Simulation summary

Compound & Symmetry & System & Method & Remark & Result \\
\hline
Ba$_{2}$Cd$_{2}$Cu$_{2}$S$_{5}$ (100) surface & C2/m & slab thickness = 19.9 Å & HISS+SOC & - & valence band maximum below the vacuum level 4.7 eV \\
RbCrF6 & R-3 & (11-20) surface, 3.8 Å film & GGA-PBEsol & - & E$_{vac}$ − E$_{F}$ 7.0 eV \\
SnTe$_{5}$ (100) surface & P2/m & slab thickness = 16.4 Å & LDA & doubtful: it includes the strain energy of another functional's geometry & specific surface energy 0.4 J/m2 \\
TaRuRh2 & Cmcm & - & MACE-MPA-0 (machine-learned potential) & - & heat of formation -0.5 eV atom⁻¹ \\